DFT results

Task: estimate the r2SCAN result for Ti2NbAl5 (P4/mmm).
Answer: rigidity modulus 91 GPa and Young modulus 221 GPa

Q: What does r2SCAN give for RhZn4 (No. 87)?
A: The rigidity modulus is 44 GPa and the Young modulus is 120 GPa.